DFT results

compound  space group  case  method  remark  result
V2H  I41/amd  -3% biaxial strain in the (001) plane, other dimensions held  LAK  -  density of states within about 0.4 eV of the Fermi level 0.612 states/eV per atom
Co7Ti4Ge3Si3  No. 160  ε_biax = -2% in the (0001) plane  PBEsol  doubtful: the average over energy may be far from the value at the Fermi level itself, and can even change the other way  density of states within about 0.4 eV of the Fermi level 0.730 states/eV per atom
ordered Al1.5Ga1.5N2Sb  No. 38  -  r2SCAN  doubtful  density of states within about 0.4 eV of the Fermi level 0.246 states/eV per atom
NbIr2RuO8  No. 35  -  revPBE  -  density of states within about 0.4 eV of the Fermi level 0.433 states/eV per atom; spin polarisation near the Fermi level -2.50 %; largest spin moment on one atom 0.348 μB
Sr4Bi3  I-43d  -  LDA  doubtful  density of states within about 0.4 eV of the Fermi level 0.544 states/eV per atom
Al2TaTi  No. 12  -  LDA  -  density of states within about 0.4 eV of the Fermi level 0.621 states/eV per atom; shear modulus (Hill average) 73.36 GPa; Young's modulus (Hill average) 189.1 GPa; Poisson's ratio (Hill average) 0.289; longitudinal speed of sound in a polycrystal 5.729 km/s; transverse speed of sound in a polycrystal 3.121 km/s
VPt3Se8  P-3m1  +1% uniaxial strain along [1-100]  optB86b-vdW  -  density of states within about 0.4 eV of the Fermi level 0.390 states/eV per atom; spin polarisation near the Fermi level 41.52 %; largest spin moment on one atom 1.618 μB
Hf3NbO8  Pm-3m  -  r2SCAN+rVV10  doubtful  density of states within about 0.4 eV of the Fermi level 0.331 states/eV per atom
Ti3NbSi8  No. 25  under uniaxial strain of +1% in the [100] direction  PBE  doubtful: the average over energy may be far from the value at the Fermi level itself, and can even change the other way  density of states within about 0.4 eV of the Fermi level 0.335 states/eV per atom
rutile VO2  P42/mnm  spins alternating (001) planes  WC  -  density of states within about 0.4 eV of the Fermi level 0.759 states/eV per atom; largest spin moment on one atom 0.001 μB; energy relative to the ferromagnetic start 76.23 meV per V atom
Ni9Fe2Mn  No. 123  -  PBE  -  density of states within about 0.4 eV of the Fermi level 0.841 states/eV per atom; spin polarisation near the Fermi level -40.42 %; largest spin moment on one atom 3.344 μB
FeBaO3  No. 221  spin-paired calculation  PBE  doubtful  density of states within about 0.4 eV of the Fermi level 1.275 states/eV per atom